{"compound": "tetragonal Cs2NaIrO4", "space_group": "I4/mmm", "method": "DFT-r2SCAN", "formation energy [eV per atom]": -1.32}
{"compound": "orthorhombic Nb3Ni4Ge2Sb2", "space_group": "Pmm2", "method": "DFT-r2SCAN", "formation energy [eV per atom]": -0.35}